Relaxed structures from a DFT study of Ge on As's site at the Ga core of the Lomer edge dislocation in GaAs (F-43m)

They can include metastable forms and reference structures, such as a clean host or a free molecule. Learned potentials proposed many of the starting structures, and made any amorphous part.

The defect in the dipole's cell (As279Ga280Ge, charge -1), relaxed in r2SCAN:
560
Lattice="19.9079 -20.1493 -2.0116 19.9108 20.1493 1.9971 0 0 16.0337" pbc="T T T"
Ga 19.949 -18.005 -0.007
As 22.042 -16.566 -0.008
As 18.073 -16.514 -0.007
Ga 24.428 -12.281 -0.01
Ga 20.437 -12.249 -0.007
Ga 16.545 -12.147 -0.002
Ga 12.628 -11.976 -0.004
As 26.509 -10.883 -0.01
As 18.53 -10.755 -0.006
As 22.45 -10.81 -0.009
As 10.615 -10.67 -0.007
As 14.642 -10.687 0
Ga 8.647 -6.675 -0.014
Ga 12.583 -6.673 -0.017
Ga 16.486 -6.563 -0.009
Ga 20.36 -6.474 -0.009
Ga 24.374 -6.467 -0.01
Ga 28.467 -6.377 -0.011
Ga 32.583 -6.378 -0.012
As 10.614 -5.341 -0.006
As 6.736 -5.224 -0.008
As 14.494 -5.224 -0.011
As 18.348 -5.038 -0.009
As 22.314 -5.028 -0.009
As 26.355 -4.975 -0.011
As 34.696 -4.976 -0.013
As 30.525 -4.854 -0.012
Ga 9.398 -1.231 0
Ga 11.833 -1.232 0
Ga 5.558 -0.825 -0.004
Ga 15.673 -0.825 -0.01
Ga 1.544 -0.744 -0.001
Ga 19.688 -0.744 -0.008
Ga 23.725 -0.698 -0.009
Ga 37.325 -0.698 -0.014
Ga 27.817 -0.619 -0.01
Ga 33.234 -0.619 -0.012
As 19.557 -19.408 1.997
Ga 18.291 -15.099 1.998
Ga 22.255 -15.142 1.996
As 20.326 -13.673 1.997
As 24.342 -13.733 1.995
As 16.477 -13.525 2.001
Ga 18.523 -9.36 1.997
Ga 22.449 -9.365 1.995
Ga 26.497 -9.393 1.994
Ga 10.615 -9.33 1.999
Ga 14.62 -9.332 1.998
As 8.608 -8.013 1.998
As 12.622 -8.012 1.995
As 16.573 -7.932 1.997
As 20.465 -7.899 1.996
As 24.461 -7.928 1.994
As 28.51 -7.875 1.993
Ga 10.615 -4.036 2.001
Ga 6.852 -3.867 1.997
Ga 14.38 -3.867 1.994
Ga 18.153 -3.626 1.995
Ga 22.125 -3.596 1.995
Ga 26.219 -3.519 1.994
Ga 34.833 -3.52 1.992
Ga 30.526 -3.36 1.993
As 8.794 -2.51 2.002
As 12.437 -2.511 2.002
As 5.126 -2.215 2.002
As 16.104 -2.215 1.996
As 20.044 -2.15 1.996
As 24.055 -2.119 1.995
As 36.995 -2.119 1.99
As 28.222 -2.023 1.994
As 32.83 -2.024 1.992
Ga 8.177 1.914 2.003
Ga 13.055 1.914 1.999
Ga 4.052 2.097 2.004
Ga 17.18 2.097 1.997
Ga 21.191 2.144 1.996
Ga 25.129 2.206 1.996
Ga 35.922 2.207 1.99
Ga 28.792 2.683 1.993
Ga 32.258 2.681 1.992
As 10.616 3.109 2.001
As 6.235 3.473 2.004
As 14.997 3.472 2.001
As 19.098 3.583 1.998
As 23.067 3.635 1.997
As 26.769 3.933 1.994
As 34.281 3.932 1.991
As 30.526 4.278 1.992
Ga 8.598 7.718 2.001
Ga 12.635 7.718 1.999
Ga 16.714 7.867 1.998
Ga 20.705 7.9 1.997
Ga 24.595 8.001 2
Ga 28.513 8.173 1.995
As 10.617 9.243 2
As 14.632 9.266 1.999
As 18.691 9.338 1.998
As 22.611 9.394 1.996
As 26.498 9.461 2.002
Ga 24.656 13.586 1.992
Ga 16.769 13.681 1.999
Ga 20.781 13.675 1.997
As 18.828 15.122 1.997
As 22.793 15.111 1.995
Ga 19.951 -18.007 4.001
As 22.043 -16.567 4
As 18.074 -16.517 4.001
Ga 24.427 -12.281 4
Ga 20.435 -12.249 4.001
Ga 16.541 -12.142 4.002
Ga 12.629 -11.977 4.004
As 26.509 -10.883 3.999
As 18.528 -10.754 4.002
As 22.449 -10.81 4
As 10.615 -10.672 4.005
As 14.636 -10.678 4.003
Ga 8.637 -6.678 4.006
Ga 12.594 -6.678 4.003
Ga 16.49 -6.565 4.002
Ga 20.361 -6.475 4
Ga 24.374 -6.468 3.999
Ga 28.467 -6.377 3.998
Ga 32.584 -6.378 3.997
As 10.615 -5.36 4.005
As 6.732 -5.223 4.006
As 14.499 -5.223 4.003
As 18.349 -5.038 4.001
As 22.314 -5.028 4
As 26.355 -4.975 3.998
As 34.696 -4.975 3.996
As 30.525 -4.854 3.997
Ga 9.399 -1.238 4.004
Ga 11.833 -1.239 4.004
Ga 5.557 -0.825 4.007
Ga 15.674 -0.825 4.001
Ga 1.544 -0.745 4.008
Ga 19.687 -0.745 4
Ga 23.725 -0.699 3.999
Ga 37.326 -0.699 3.995
Ga 27.817 -0.62 3.998
Ga 33.235 -0.62 3.996
As 7.75 0.532 4.006
As 13.48 0.532 4.002
As 3.679 0.693 4.008
As 17.552 0.693 4.001
As 21.583 0.742 4
As 25.621 0.815 4
As 35.431 0.816 3.994
As 29.281 1.344 3.997
As 31.769 1.342 3.996
Ga 10.616 4.633 4.005
Ga 6.397 4.915 4.007
Ga 14.836 4.914 4.003
Ga 18.886 5.007 4.002
Ga 22.85 5.049 4.003
Ga 26.681 5.306 3.999
Ga 34.37 5.305 3.997
Ga 30.526 5.577 3.998
As 8.58 6.215 4.005
As 12.653 6.215 4.004
As 16.799 6.416 4.003
As 20.814 6.475 4.002
As 24.663 6.625 4.003
As 28.517 6.836 3.999
As 32.535 6.836 3.997
Ga 10.617 10.748 4.005
Ga 14.645 10.756 4.004
Ga 18.693 10.784 4.002
Ga 22.618 10.79 4
Ga 26.521 10.816 3.999
As 16.681 12.22 4.003
As 24.569 12.217 3.998
As 12.631 12.274 4.004
As 20.676 12.25 4.001
Ga 22.989 16.523 4
Ga 19.017 16.553 4.002
As 21.098 17.999 4
As 19.557 -19.407 6.006
Ga 18.292 -15.1 6.003
Ga 22.256 -15.143 6.004
As 20.327 -13.674 6.004
As 24.344 -13.736 6.003
As 16.478 -13.525 6.003
Ga 18.523 -9.36 6.006
Ga 22.449 -9.365 6.004
Ga 26.497 -9.393 6.003
Ga 10.615 -9.33 6.01
Ga 14.62 -9.333 6.008
As 8.608 -8.013 6.014
As 12.622 -8.012 6.011
As 16.573 -7.933 6.008
As 20.466 -7.899 6.005
As 24.461 -7.928 6.003
As 28.511 -7.875 6.002
Ga 10.616 -4.036 6.009
Ga 6.852 -3.867 6.014
Ga 14.38 -3.867 6.012
Ga 18.153 -3.626 6.006
Ga 22.125 -3.596 6.004
Ga 26.219 -3.519 6.003
Ga 34.833 -3.519 6.001
Ga 30.526 -3.36 6.002
As 8.794 -2.509 6.007
As 12.437 -2.511 6.007
As 5.127 -2.215 6.012
As 16.105 -2.215 6.006
As 20.044 -2.15 6.005
As 24.056 -2.119 6.004
As 36.995 -2.119 5.999
As 28.222 -2.023 6.002
As 32.83 -2.023 6.001
Ga 8.178 1.913 6.01
Ga 13.055 1.914 6.005
Ga 4.053 2.096 6.012
Ga 17.18 2.097 6.005
Ga 21.19 2.142 6.005
Ga 25.129 2.204 6.004
Ga 35.923 2.204 5.999
Ga 28.792 2.681 6.002
Ga 32.258 2.679 6.001
As 10.616 3.109 6.007
As 6.235 3.472 6.008
As 14.997 3.472 6.005
As 19.098 3.583 6.006
As 23.066 3.631 6.005
As 26.769 3.93 6.003
As 34.281 3.929 6
As 30.526 4.275 6.002
Ga 8.598 7.718 6.01
Ga 12.635 7.718 6.009
Ga 16.714 7.868 6.007
Ga 20.706 7.9 6.006
Ga 24.6 8.007 6.004
Ga 28.513 8.171 6.003
As 10.617 9.243 6.009
As 14.632 9.266 6.008
As 18.692 9.338 6.007
As 22.613 9.396 6.004
As 26.505 9.47 6.004
Ga 24.652 13.584 6.004
Ga 16.769 13.681 6.007
Ga 20.781 13.674 6.006
As 18.828 15.122 6.006
As 22.792 15.111 6.005
Ga 19.95 -18.005 8.01
As 22.043 -16.567 8.008
As 18.073 -16.514 8.009
Ga 24.428 -12.283 8.007
Ga 20.437 -12.25 8.008
Ga 16.546 -12.148 8.006
Ga 12.628 -11.975 8.011
As 26.51 -10.884 8.007
As 18.53 -10.756 8.01
As 22.451 -10.812 8.007
As 10.615 -10.67 8.016
As 14.643 -10.687 8.005
Ga 8.648 -6.674 8.025
Ga 12.583 -6.673 8.022
Ga 16.486 -6.563 8.014
Ga 20.36 -6.474 8.009
Ga 24.374 -6.467 8.007
Ga 28.468 -6.377 8.006
Ga 32.583 -6.377 8.005
As 10.615 -5.341 8.015
As 6.736 -5.224 8.019
As 14.495 -5.224 8.017
As 18.348 -5.038 8.011
As 22.314 -5.028 8.009
As 26.355 -4.975 8.007
As 34.696 -4.975 8.005
As 30.525 -4.854 8.006
Ga 9.399 -1.232 8.009
Ga 11.834 -1.231 8.009
Ga 5.558 -0.825 8.018
Ga 15.673 -0.825 8.013
Ga 1.545 -0.744 8.017
Ga 19.687 -0.744 8.01
Ga 23.725 -0.699 8.008
Ga 37.326 -0.699 8.004
Ga 27.817 -0.62 8.007
Ga 33.235 -0.62 8.005
As 7.749 0.535 8.01
As 13.482 0.536 8.005
As 3.68 0.692 8.016
As 17.552 0.693 8.009
As 21.583 0.742 8.009
As 25.621 0.815 8.009
As 35.431 0.816 8.003
As 29.281 1.344 8.007
As 31.768 1.342 8.006
Ga 10.616 4.631 8.013
Ga 6.399 4.91 8.015
Ga 14.834 4.909 8.011
Ga 18.885 5.007 8.01
Ga 22.85 5.049 8.008
Ga 26.68 5.306 8.006
Ga 34.371 5.305 8.004
Ga 30.526 5.577 8.005
As 8.58 6.213 8.013
As 12.652 6.213 8.012
As 16.797 6.413 8.011
As 20.814 6.475 8.009
As 24.663 6.625 8.005
As 28.516 6.835 8.006
As 32.535 6.836 8.004
Ga 10.617 10.748 8.013
Ga 14.645 10.756 8.012
Ga 18.693 10.784 8.011
Ga 22.618 10.79 8.009
Ga 26.521 10.816 8.009
As 16.681 12.221 8.012
As 24.569 12.217 8.009
As 12.631 12.274 8.013
As 20.676 12.25 8.01
Ga 22.989 16.523 8.011
Ga 19.017 16.554 8.011
As 21.098 17.999 8.01
As 19.557 -19.407 10.014
Ga 18.29 -15.096 10.014
Ga 22.255 -15.142 10.013
As 20.327 -13.673 10.013
As 24.344 -13.736 10.012
As 16.476 -13.52 10.015
Ga 18.525 -9.359 10.013
Ga 22.451 -9.365 10.012
Ga 26.498 -9.393 10.011
Ga 10.615 -9.313 10.016
Ga 14.623 -9.338 10.006
As 8.594 -8.02 10.022
As 12.636 -8.019 10.02
As 16.575 -7.935 10.016
As 20.468 -7.9 10.013
As 24.462 -7.929 10.011
As 28.511 -7.875 10.01
Ga 6.863 -3.866 10.03
Ga 14.37 -3.865 10.027
Ga 18.153 -3.625 10.015
Ga 22.126 -3.595 10.013
Ga 26.219 -3.518 10.011
Ga 34.833 -3.519 10.009
Ga 30.526 -3.358 10.01
As 8.8 -2.504 10.002
As 12.431 -2.504 10.001
As 5.13 -2.219 10.021
As 16.102 -2.218 10.015
As 20.044 -2.15 10.014
As 24.056 -2.118 10.012
As 36.994 -2.118 10.008
As 28.222 -2.023 10.011
As 32.83 -2.023 10.009
Ga 8.18 1.905 10.02
Ga 13.052 1.905 10.016
Ga 4.053 2.096 10.021
Ga 17.179 2.096 10.014
Ga 21.191 2.144 10.013
Ga 25.129 2.206 10.013
Ga 35.923 2.207 10.007
Ga 28.792 2.684 10.011
Ga 32.258 2.681 10.009
As 10.616 3.106 10.017
As 6.238 3.467 10.019
As 14.994 3.467 10.015
As 19.097 3.583 10.014
As 23.067 3.635 10.014
As 26.769 3.933 10.012
As 34.281 3.932 10.009
As 30.526 4.278 10.011
Ga 8.599 7.717 10.018
Ga 12.635 7.717 10.017
Ga 16.713 7.866 10.015
Ga 20.705 7.899 10.013
Ga 24.595 8.002 10.008
Ga 28.513 8.173 10.01
As 10.617 9.243 10.017
As 14.631 9.265 10.016
As 18.69 9.337 10.015
As 22.611 9.394 10.012
As 26.498 9.462 10.007
Ga 24.656 13.586 10.015
Ga 16.769 13.681 10.016
Ga 20.781 13.675 10.015
As 18.828 15.122 10.015
As 22.793 15.111 10.015
Ga 10.617 -4.052 10.061
Ga 19.95 -18.005 12.018
As 22.043 -16.567 12.017
As 18.073 -16.514 12.018
Ga 24.428 -12.283 12.016
Ga 20.436 -12.248 12.017
Ga 16.54 -12.14 12.019
Ga 12.627 -11.969 12.02
As 26.509 -10.883 12.015
As 18.529 -10.754 12.018
As 22.45 -10.811 12.016
As 10.615 -10.662 12.021
As 14.638 -10.676 12.019
Ga 8.675 -6.656 12.022
Ga 12.557 -6.654 12.018
Ga 16.497 -6.559 12.019
Ga 20.368 -6.474 12.017
Ga 24.377 -6.467 12.015
Ga 28.469 -6.377 12.014
Ga 32.582 -6.377 12.014
Ge 10.614 -5.356 12.023
As 6.729 -5.24 12.022
As 14.503 -5.239 12.019
As 18.36 -5.039 12.018
As 22.32 -5.027 12.017
As 26.357 -4.974 12.015
As 34.694 -4.975 12.013
As 30.525 -4.853 12.014
Ga 9.399 -1.253 12.02
Ga 11.833 -1.254 12.02
Ga 5.559 -0.826 12.024
Ga 15.671 -0.825 12.018
Ga 1.545 -0.744 12.025
Ga 19.687 -0.744 12.018
Ga 23.725 -0.698 12.017
Ga 37.326 -0.698 12.012
Ga 27.817 -0.619 12.015
Ga 33.235 -0.619 12.013
As 7.755 0.525 12.023
As 13.475 0.525 12.019
As 3.68 0.692 12.025
As 17.551 0.692 12.018
As 21.583 0.743 12.017
As 25.621 0.816 12.017
As 35.431 0.817 12.011
As 29.281 1.345 12.015
As 31.769 1.343 12.014
Ga 10.616 4.629 12.021
Ga 6.399 4.909 12.023
Ga 14.833 4.908 12.02
Ga 18.886 5.007 12.018
Ga 22.852 5.052 12.018
Ga 26.681 5.309 12.016
Ga 34.37 5.308 12.013
Ga 30.526 5.582 12.014
As 8.58 6.213 12.022
As 12.652 6.213 12.021
As 16.796 6.413 12.019
As 20.814 6.476 12.018
As 24.664 6.629 12.016
As 28.516 6.84 12.016
As 32.535 6.841 12.014
Ga 10.617 10.747 12.021
Ga 14.644 10.756 12.02
Ga 18.691 10.783 12.019
Ga 22.617 10.791 12.016
Ga 26.518 10.811 12.008
As 16.679 12.22 12.02
As 20.673 12.25 12.018
As 24.566 12.215 12.017
As 12.631 12.274 12.021
Ga 22.99 16.524 12.02
Ga 19.017 16.554 12.02
As 21.098 17.999 12.018
As 19.556 -19.406 14.022
Ga 18.289 -15.096 14.022
Ga 22.255 -15.142 14.021
As 20.327 -13.673 14.021
As 24.344 -13.736 14.02
As 16.476 -13.52 14.023
Ga 18.524 -9.359 14.023
Ga 22.45 -9.365 14.02
Ga 26.498 -9.393 14.019
Ga 10.614 -9.313 14.026
Ga 14.622 -9.338 14.033
As 8.592 -8.02 14.022
As 12.635 -8.019 14.019
As 16.574 -7.934 14.022
As 20.468 -7.899 14.021
As 24.462 -7.928 14.019
As 28.511 -7.875 14.018
Ga 10.613 -4.051 13.983
Ga 6.862 -3.865 14.015
Ga 14.368 -3.865 14.012
Ga 18.152 -3.625 14.02
Ga 22.126 -3.595 14.02
Ga 26.219 -3.518 14.019
Ga 34.833 -3.519 14.017
Ga 30.526 -3.358 14.018
As 8.799 -2.501 14.041
As 12.43 -2.505 14.04
As 5.129 -2.219 14.028
As 16.101 -2.218 14.022
As 20.044 -2.15 14.022
As 24.056 -2.118 14.021
As 36.994 -2.118 14.016
As 28.222 -2.022 14.019
As 32.83 -2.023 14.017
Ga 8.179 1.905 14.026
Ga 13.052 1.905 14.022
Ga 4.053 2.096 14.029
Ga 17.179 2.096 14.022
Ga 21.191 2.144 14.021
Ga 25.129 2.206 14.021
Ga 35.923 2.207 14.015
Ga 28.792 2.684 14.019
Ga 32.258 2.682 14.018
As 10.616 3.106 14.026
As 6.238 3.467 14.027
As 14.994 3.467 14.024
As 19.097 3.583 14.023
As 23.067 3.635 14.022
As 26.769 3.934 14.02
As 34.281 3.933 14.017
As 30.526 4.279 14.018
Ga 8.599 7.717 14.026
Ga 12.635 7.717 14.025
Ga 16.713 7.866 14.023
Ga 20.706 7.9 14.022
Ga 24.601 8.009 14.021
Ga 28.515 8.18 14.019
As 10.617 9.243 14.025
As 14.632 9.266 14.024
As 18.691 9.337 14.023
As 22.612 9.396 14.021
As 26.502 9.473 14.021
Ga 24.646 13.59 14.021
Ga 16.766 13.682 14.024
Ga 20.774 13.675 14.023
As 18.823 15.122 14.023
As 22.782 15.11 14.022
As 7.748 0.536 16.037
As 13.482 0.536 16.032
As 3.679 0.693 16.034
As 17.552 0.693 16.026
As 21.584 0.743 16.026
As 25.621 0.816 16.025
As 35.431 0.817 16.02
As 29.281 1.345 16.023
As 31.769 1.343 16.022
Ga 10.616 4.631 16.029
Ga 6.399 4.91 16.031
Ga 14.834 4.91 16.027
Ga 18.886 5.007 16.027
Ga 22.852 5.052 16.026
Ga 26.681 5.309 16.024
Ga 34.37 5.308 16.021
Ga 30.526 5.582 16.022
As 8.58 6.214 16.03
As 12.652 6.213 16.029
As 16.797 6.413 16.028
As 20.814 6.476 16.027
As 24.664 6.629 16.025
As 28.516 6.84 16.023
As 32.535 6.841 16.02
Ga 10.617 10.748 16.03
Ga 14.644 10.756 16.029
Ga 18.691 10.784 16.028
Ga 22.617 10.791 16.026
Ga 26.518 10.81 16.035
As 16.679 12.22 16.028
As 20.673 12.25 16.026
As 24.566 12.214 16.024
As 12.631 12.274 16.029
Ga 22.99 16.524 16.024
Ga 19.017 16.554 16.027
As 21.098 18 16.026
